Compound  Symmetry  System  Method  Result
KRbSiS3  C2/m, no. 12  -  r2SCAN+rVV10  hole effective mass along a direction 16° from [101] 3.9 m_0; mh* (∥ b) 4.0 m_0; hole effective mass along a direction 6° from [10−1] 6.1 m_0
Y3Ti3O8Se2  P21/m  -  r2SCAN+U  first-neighbor distance r(Ti–O) 1.80 Å; first-neighbor distance r(Y–O) 2.24 Å; first-neighbor distance r(Y–Se) 2.93 Å
GaRuMnTi  F-43m, no. 216  -  r²SCAN  C11 167 GPa; C12 135 GPa; C44 111 GPa
In4Mg4Ba5  I4/m, no. 87  -  r²SCAN  ρλ product along the least favorable axis 39.6 ×10⁻¹⁶ Ω m²; spin polarization P of the electric current -9 %
La2Au6Ga  P-3m1  -  r²SCAN  imaginary part of the interband dielectric function at 0.5 eV 111; imaginary part of the interband dielectric function at 0.75 eV 58; imaginary part of the interband dielectric function at 1 eV 39; imaginary part of the interband dielectric function at 1.25 eV 27; imaginary part of the interband dielectric function at 1.5 eV 23; imaginary part of the interband dielectric function at 2 eV 19
CsHI4  P-1, no. 2  -  r2SCAN+rVV10  Bader partial charge averaged over Cs sites 0.84 e; Bader partial charge averaged over H sites 0.01 e; Bader partial charge averaged over I sites -0.21 e
Nb4BTe5  C2/m, no. 12  -  r²SCAN  imaginary part of the interband dielectric function at 3 eV 15; imaginary part of the interband dielectric function at 5 eV 9.4
RuNpBa2O6  Fm-3m, no. 225  99Ru Mössbauer parameters  r²SCAN  Ru isomer shift δ (vs. Ru metal) -0.35 mm/s; quadrupole coupling eQV_zz at the Ru site 0.00 mm/s
RuFeScP2  I-4m2, no. 119  -  r²SCAN  first-neighbor distance r(Fe–P) 2.25 Å; first-neighbor distance r(Ru–P) 2.25 Å; first-neighbor distance r(Sc–P) 2.96 Å
Sr(OH)Br·4H2O  P-1, no. 2  -  r2SCAN+rVV10  volume per atom 10 Å³/atom
Ga3CuPt4La2  P-4m2, no. 115  -  r²SCAN  plasma frequency ωp 3.93 eV; √⟨v_F²⟩ 5.22 ×10⁵ m/s; figure of merit ρ0λ 17.5 ×10⁻¹⁶ Ω m²; smallest intraband plasma frequency 3.02 eV; max. plasma freq. 4.31 eV; resistivity × MFP along the best axis 14.3 ×10⁻¹⁶ Ω m²
AlWSi  Fdd2, no. 43  -  r²SCAN  first-neighbor distance r(Al–Si) 2.55 Å; first-neighbor distance r(W–Si) 2.59 Å